First-principles data

When CsK2RbAu2P2 (Pm) ((001) biaxial strain, ε = +1%) is calculated with r2SCAN+D3(BJ), the energy relative to the unstrained cell is 0.448 meV/atom and the mean in-plane stress, positive in tension is 0.236 GPa.